Q: What does HSE06 give for the (11-20) surface of Cu2Al3 in P-3m1 (8.2 Å film)?
A: The E_vac − EF is 4.50 eV.

Q: What does HSE06 give for Mg3Pd4Al2 in P-3m1, #164?
A: The calculated electronic band gap is 0.00 eV.